Simulation summary

An In atom (with a share of the trapped electrons; neighbours O at 2.22, 2.22, 2.24 and 2.24 Å; nearest metal In at 2.75 Å; 3.97 Å from the defect) at interstitial H (charge -1; as a hydroxyl; nearest metals Zn at 2.6 Å, In at 2.6 Å, Zn at 3.0 Å, In at 3.0 Å and In at 3.2 Å) in non-crystalline In–Ga–Zn oxide with [In]:[Ga]:[Zn] = 5:1:3 was studied in r²SCAN (remark: such values missed their lab check, which had only other elements; a learned potential made the glass; it may ionize in a larger cell; metals trap two of the electrons, and in HSE06 such forms are almost never as stable as charge +1; includes a lasting rearrangement of the glass), where its ¹¹⁵In NQCC (C_Q) equals -152 MHz and its asymmetry parameter of the nuclear quadrupole interaction equals 0.74.
Within PBEsol (partly with r²SCAN force constants) + T-matrix and Boltzmann transport, C(Al) in zincblende AlAs (F4̄3m) (-1 charge state, 1 × 10²⁰ defects per cm³, excluding phonon scattering by free carriers) (remark: the same calculation in r2SCAN missed its lab check on dopants that give free carriers; the defect's scattering is probably a little low; from a small supercell, whose images affect the defect strongly) is found to have a LTC at room temperature with the defect modelled solely by changes in interatomic force constants of 38.6 W/mK.
A Si atom (bonded to 4 Cl, and to N of the surface) of intact adsorbed SiCl4 on (0001) face of beta-Si₃N₄ bearing 6.0 NH₂ and 6.0 NH species per square nanometre (adsorbed at an areal density of 0.67/nm²) was studied in HSE06 ΔSCF on r²SCAN+rVV10 geometries (remark: not checked against measurements), where its ΔBE(Si 2p3/2) vs. gas-phase SiCl₄ (reference Si bonded to 4 Cl) equals -2.85 eV.
Within rev-vdW-DF2, Si-terminated hexagonal MoSi₂(101̄1) with an adsorbed layer of CHC (1.07 nm² surface supercell) (remark: the surface itself rearranges) is found to have a Φ at 14.1 adsorbates per nm² of 3.22 eV and a Bader net charge per adsorbed species (mean) at 14.1/nm² of -1.85 e.
Within LAK on r²SCAN geometries, S-substituted GaAs (F-43m, 3.12% S occupancy on the As site, 6.9×10²⁰ cm⁻³) (periodic charge-neutral doping, pristine r2SCAN lattice constants, SOC not included) (remark: the same calculation in HSE06 missed its lab check) is found to have a calculated energy gap change of the dopant-free host with an equal number of excess electrons in a homogeneous neutralizing background of -0.007 eV.
substitutional Pt at a lattice site 2.2 Å below the stepped Ir(211) surface was studied in rev-vdW-DF2 (remark: this method missed its lab check on pure metals), where its E_sub (Pt replacing Ir, solid Pt and Ir as references) equals 0.19 eV and its segregation energy E_seg with respect to the same type of site at a depth of 4.6 Å (negative if this site is favoured) equals -0.07 eV.
the TiBr₂⁻ + Cl dissociation channel of isolated TiClBr₂⁻ was studied in ωB97M-V//ωB97X-D3(BJ) (remark: not checked against measurements; a ground state's spin is unsure), where its ΔE_diss(0 K) equals 5.27 eV.
The reaction aniline → NHPh* + H* (by N-H scission) on clean RuO₂(110) (1.18 nm² surface unit cell) was studied in r²SCAN+rVV10 (remark: this method missed its lab check on barriers; r2SCAN+rVV10's magnetism here may be an artefact), where its activation barrier from the adsorbed state equals 0.38 eV and its transition-state energy relative to the separated reactants equals -2.12 eV.
Within r²SCAN, monoclinic (P21/c) ZrO2 with Ge on 6.25% of the cation sites (clamped to the polar phase's (111) plane at -1% biaxial strain, in its own lowest orientation, one quasi-random Zr30Ge2O64 cell) (remark: not checked against measurements; the monoclinic phase is strongly distorted) is found to have a tr(ε^S)/3 (static, relative) of 24.1, a clamped static ε_⊥, with the long axis at approx. 55° and the twofold axis at approx. 55° to the film normal and the normal within its acute angle of 21.4, an average ion-clamped dielectric constant ε_∞ of 4.82, a smallest principal value of ε_r^S (static) of 17.1, an intermediate principal static dielectric constant at constant strain of 23.6 and an ε_max^S (static, largest principal value) of 31.7.
(cyclopentadienyl)tris(dimethylamido)hafnium adsorbed on a full inhibitor layer of trimethoxy(phenyl)silane (bound by SiPh(OMe)3 + H* → SiC8H11O2* + CH4O; 2.1 per nm²), less one molecule per cell, on amorphous SiO₂ with 4.1 OH/nm² (1.45 nm² supercell, gas pressure 10 Pa) was studied in transition-state theory on HSE06-D3(BJ)//r²SCAN+rVV10 (remark: not checked against measurements; one patch of a glass that a learned potential made; the reference layer relaxed to a lower form; the slab has a lower form; with estimated vibrations), where its log₁₀ of the equilibrium fractional surface coverage of the undissociated molecule at 250 °C, reactions excluded equals -4.5.
the gas-phase reaction SnMe(NMe2)3 + NH3 → Sn(NH2)(NMe2)3 + CH4 was studied in PBE0-D3(BJ), where its magnitude of the imaginary frequency at the transition state equals 1470 cm^-1, its R_TS(N-H) for bond breaking equals 1.243 angstrom, its R_TS(Sn-C) for bond breaking equals 2.618 angstrom, its TS C-H bond distance (bond being made) equals 1.470 angstrom and its TS Sn-N bond distance (bond being made) equals 2.178 angstrom.
a free-standing Hf₀.₅Zr₀.₅O₂ slab (parent phase: monoclinic P21/c, orientation: (110), cation layers: 3) (alternately stacked hafnium and zirconium planes, uncoated) was studied in one-shot HSE06 on r²SCAN+rVV10 orbitals and geometries (remark: not checked against measurements), where its parent-crystal ΔE vs. bulk monoclinic (P21/c) equals 0.1 meV per cation.
Within transition-state theory on HSE06-D3(BJ)//r²SCAN+rVV10, the reaction O-H* + O-Sn(NMe2)3* → (O)2Sn(NMe2)2* + HNMe2 (later ligand exchange; following O-H* + Sn(NMe2)4 → O-Sn(NMe2)3* + HNMe2; the grafted Sn is bonded to one O and one OH of the surface) on hydroxylated wurtzite ZnO(0001) with 5.6 bridging OH/nm² (surface cell area 1.08 nm²) (remark: r2SCAN+rVV10 missed its lab check on barriers; the polar slab has an unscreened field; the products lie above the transition state) is found to have a common logarithm of the reaction rate constant over the barrier (s⁻¹) at T = 100 °C of 7.2, a common logarithm of the reaction rate constant over the barrier (s⁻¹) at T = 200 °C of 8.4, a common logarithm of the reaction rate constant over the barrier (s⁻¹) at T = 300 °C of 9.2 and a common logarithm of the reaction rate constant over the barrier (s⁻¹) at T = 400 °C of 9.8.
wurtzite-structure GaN containing 8.33 at.% beryllium and 8.33 at.% silicon relative to total cations (zero stress, one Ga₄₀Be₄Si₄N₄₈ special quasirandom structure (SQS), single-domain) was studied in PBEsol (remark: not checked against measurements), where its elastic stiffness constant C11 equals 354 GPa, its elastic stiffness constant C12 equals 127 GPa, its elastic stiffness constant C13 equals 92 GPa, its elastic stiffness constant C33 equals 382 GPa and its elastic stiffness constant C44 equals 95 GPa.
Within HSE06-D3(BJ)//r²SCAN+rVV10, the reaction SiHCl* → Si* + HCl(g) (elimination from an adsorbed fragment; the group's Cl leaves with one of its own H atoms) bridging neighbouring atoms of two dimers in one row (Si and Si) on otherwise clean silicon (001)-(2×1) surface (surface cell area 2.36 nm²) (remark: not checked against measurements; a state with two lone dangling bonds may have a lower, spin-polarized form; the products lie above the transition state; the saddle covers only part of the step) is found to have an activation energy barrier (E_a) of 1.16 eV and a max(E_j − E_i) over all states i and later states j of the reaction path, including the desorbed state of 2.11 eV.
Within r²SCAN, an O atom (of a hydroxyl; neighbours In at 2.13 Å (which has 6 O), In at 2.19 Å (5 O), In at 2.30 Å (6 O); H at 1.000 Å; 1.0 Å from the defect) at interstitial H (charge +1; as a hydroxyl; nearest metals Ga at 2.5 Å, In at 2.6 Å, In at 2.6 Å, In at 2.9 Å and In at 2.9 Å) in amorphous ternary oxide containing indium and gallium in a mole ratio of 1 to 2 (remark: such values missed their lab check; a learned potential made the glass; includes a lasting rearrangement of the glass) is found to have a ¹⁷O quadrupole coupling constant (C_Q) of -4.61 MHz and an asymmetry parameter of the nuclear quadrupole interaction of 0.84.
Within HSE06 on r²SCAN geometries, an O atom (bonded to 4 In; 3.11 Å from the defect) at an O vacancy holding one H (charge +1; as H on metal; the missing O was bonded to 4 In; nearest metals In at 2.1 Å, In at 2.2 Å, In at 2.3 Å, In at 2.6 Å and In at 3.5 Å) in non-crystalline In–Ga–Zn oxide with [In]:[Ga]:[Zn] = 10:1:1 (remark: such values missed their lab check; a learned potential made the glass) is found to have a ¹⁷O quadrupole coupling constant (C_Q) of -2.57 MHz.
TaN (P6̄m2) (WC-type, (112̄2)[112̄3̄] shear, other stress components relaxed) was studied in r²SCAN (remark: this method missed its lab check), where its theoretical strength in shear τ_th (first local maximum of the Cauchy stress) equals 52.4 GPa and its ratio of ideal shear strength to shear modulus equals 0.175.
the reaction Mo(CO)6* + O* → Mo(CO)5* + CO2* on Mo(110) precovered with 9.1 O per nm² (1.75 nm² cell) was studied in optB88-vdW//rev-vdW-DF2 (remark: the same calculation in rev-vdW-DF2 missed its lab check on clean surfaces' barriers; the barrier may be too high, as the path starts above the reactants' lowest state; the saddle has no imaginary mode on a rigid slab; the clean surface's cell may differ in width), where its ΔE_a,app (covered − clean), with gas-phase reference states equals 2.59 eV.
the gas-phase reaction InEt3 + H2O → InEt2(OH) + C2H6 was studied in PBE0-D3(BJ) (remark: not checked against measurements; the barrier from the reactants' complex may be much higher), where its ΔH^‡ at 298 K for one step, referenced to isolated reactants equals 26.6 kJ mol⁻¹ and its ΔS^‡ of the elementary step at 298 K and 1 bar, vs. separated reactants equals -154 J/(mol K).
Within r²SCAN on r²SCAN+rVV10 geometries, reacted W(CO)6 (split into C4O4W (on Al and Ru) and 2 × CO (on Ru)) on bare RuAl(110) (coverage 1.00 per nm²) (remark: other products may be lower) is found to have a work function after adsorption of 5.71 eV.
Within HSE06-D3(BJ)//r²SCAN+rVV10, the ligand transfer F* + Si(CH3)3(NMe2) → NMe2* + SiF(CH3)3, which hands NMe2 to a top Hf atom (originally bonded to 5 F and 1 O) on amorphous HfO2 with 6.7 F per nm² (1.19 nm² cell) (remark: not checked against measurements; one patch of a glass that a learned potential made; the product has a lower form; the surface is metastable, as it has a lower form) is found to have a reaction energy ΔE = E(separated products) − E(separated reactants) of -0.03 eV and an energy to desorb the gaseous product of 0.48 eV.
a two-atom system of uncharged Si and Cu in free space (lowest unrestricted SCF solution located) was studied in scalar-relativistic r²SCAN, where its spin-squared expectation value ⟨S²⟩ at 0.2 Å equals 0.75, its spin-squared expectation value ⟨S²⟩ at 0.25 Å equals 0.76, its spin-squared expectation value ⟨S²⟩ at 0.3 Å equals 0.76, its spin-squared expectation value ⟨S²⟩ at 0.35 Å equals 0.90, its spin-squared expectation value ⟨S²⟩ at 0.4 Å equals 0.75 and its spin-squared expectation value ⟨S²⟩ at 0.45 Å equals 0.76.
Within PBEsol, the {10-10}⟨11-20⟩ edge dislocation in Hf (P6₃/mmc) (slip vector 1/3⟨11-20⟩, slip plane (11̄00), line sense [0001], supercell with a ±b pair spaced 24 Å apart) (remark: not checked against measurements) is found to have a minimum relative change in atomic Voronoi volume at the dislocation core, relative to bulk of -4.8 %, a max. ΔV/V_bulk of the atomic Voronoi cells at the core of 11.9 % and a dislocation core width of the edge component, 25–75% disregistry of 10.7 angstrom.
the bond-breaking step that turns adsorbed AlI₂ into adsorbed AlI plus iodine adatom on Al/Sc-terminated Al₃Sc(111) was studied in RPBE//rev-vdW-DF2 (remark: the top lies below the separated reactants or products), where its barrier height from the adsorbed reactant to the transition state equals -0.06 eV.
Zr₂Ga (I4/mcm) (after r2SCAN structural relaxation) was studied in PBEsol, where its Fermi velocity averaged over the Fermi surface equals 3.85 ×10⁵ m/s.
Within PBEsol, Y-doped wurtzite GaN with Y on 33.3% of cation sites ((0001) epitaxial film, +2% biaxial strain, alloy modeled by one Ga₃₂Y₁₆N₄₈ SQS, polarization reversal of 48 formula units along the lowest path found without constraints) (remark: not checked against measurements) is found to have an energy barrier to polarisation reversal, ΔE_b of 48.1 meV per formula unit.
the fcc Cu Σ7(111) twist GB with a solute Cl atom (solute concentration at the boundary of 1 atom/1.16 nm²) was studied in PBEsol (remark: only its sign in r2SCAN was checked against measurements), where its Rice-Wang change in work of separation per solute atom, solute left in its as-cleaved position (negative if embrittling) equals -2.25 eV.
[WF₆]⁻ dissolved in water (geometry: octahedral, multiplicity: 2) was studied in ωB97M-V/SMD//B3LYP-D4 with no outer waters, where its HOMO energy equals -8.226 eV, its lowest unoccupied molecular orbital (LUMO) energy (state may be diffuse) equals -0.524 eV, its continuum solvation energy equals -189.9 kJ mol⁻¹ and its dipole moment (origin at the center of mass) equals 0.00 D.
Within LAK on r²SCAN geometries, an O atom (bonded to 1 In and 2 Ga; 2.60 Å from the defect) at interstitial H (charge -1; as H on metal; nearest metals Ga at 1.6 Å, In at 2.2 Å, Ga at 3.0 Å, Zn at 3.0 Å and Ga at 3.3 Å) in amorphous In-Ga-Zn oxide (In:Ga:Zn = 2:3:1) (remark: such values missed their lab check; a learned potential made the glass; usually not the lowest form at this charge; includes a lasting rearrangement of the glass) is found to have a ¹⁷O quadrupole coupling constant (C_Q) of 5.25 MHz.
The reaction H2O(g) → O(surface) + H2(g) on initially bare W(110), after adsorbing 7.1 O per nm² (0.85 nm² cell) was studied in rev-vdW-DF2//r²SCAN+rVV10 (remark: r2SCAN+rVV10 missed its lab check), where its mean differential reaction energy over the range from zero to this coverage equals -1.92 eV.
In atom adsorbed on the surface of a freestanding 1T-PtSe₂ monolayer was studied in HSE06 (remark: such sites, shapes and spins missed their lab check), where its μ_spin, net, at charge +1 equals 0.0 μ_B, its nearest-neighbor In–Se distance in charge state +1 equals 3.13 angstrom, its out-of-plane height of In above the monolayer's outer atomic plane in the +1 charge state equals 2.31 angstrom, its Bader charge of the In atom in charge state +1 equals 0.73 e, its μ_spin, net, at charge 0 equals 1 μ_B and its nearest-neighbor In–Se distance in charge state 0 equals 2.92 angstrom.